* a free-standing (111) film of 6 cation layers cut from polar orthorhombic (Pca21) Hf0.5Zr0.5O2, polar axis c, Hf and Zr in alternate planes, with 1 × (OH⁻ added on the positive face and H⁺ added on the negative face) per 45 Å² cell: LDA on r2SCAN+rVV10 geometries (remark: not checked against measurements; sensitive to the arrangement of H) vacuum level at the polarization's positive face minus that at its negative face 0.58 eV
* a free-standing (011) film of 8 cation layers cut from polar orthorhombic (Pca21) HfO2, polar axis c, 1×2 cell, with 3 × (OH⁻ added on the positive face and H⁺ added on the negative face) per 74 Å² cell: r2SCAN+rVV10 (remark: not checked against measurements; it may have no barrier to the lower form; sensitive to the arrangement of H; only metastable) vacuum level at the polarization's positive face minus that at its negative face 2.22 eV